compound	space group	method	result
CrRh4Ga3	R-3m	r²SCAN+SOC	magnetic anisotropy energy density 0.093 MJ/m³; magnetocrystalline anisotropy (MCA) 0.063 meV per magnetic atom
CsBaNpBr6	P-31c	r²SCAN+U	formation energy -2.1 eV atom⁻¹
C3H4Cl2CuN2S	P21/c	r²SCAN+rVV10 shifted to the HSE06 gap	index of refraction for a-polarized light (589 nm) 1.77; refractive index at 589 nm normal to the ab plane 1.96; refractive index n along [010] at λ = 589 nm 1.96
Ag14ZnSi	Amm2	DFT (r2SCAN)	ħω_p 5.97 eV; Fermi-surface rms average of v_F 8.77 ×10⁵ m/s; product of electrical resistivity ρ and carrier mean free path λ 13.4 ×10⁻¹⁶ Ω m²; minimum plasma energy ħω_p 5.62 eV; plasma frequency along the direction where it is highest 6.16 eV; resistivity scaling figure of merit ρλ for the best axis 12.3 ×10⁻¹⁶ Ω m²
Mg2Rh3Si	Cmmm	DFT (r2SCAN)	occupation n_4d per Rh atom 8.7; occupied Rh 4d band centre relative to E_F -2.61 eV; occupation n_3p per Si atom 2.8; occupied Si 3p band centre relative to E_F -4.49 eV
K2CdSiO4	Pca21	r²SCAN shifted to the HSE06 gap	index of refraction for a-polarized light (589 nm) 1.67; refractive index n along [010] at λ = 589 nm 1.67; n_c(589 nm) 1.68
RbK2MgCl5	Immm	hybrid DFT (HSE06)	computed minimum direct band gap 6.14 eV; computed band gap including spin-orbit coupling 6.11 eV
ordered YSe0.8S0.2	I4/mmm	DFT (r2SCAN)	average net Bader charge per Y atom 1.68 e; average net Bader charge per Se atom -1.65 e; average net Bader charge per S atom -1.80 e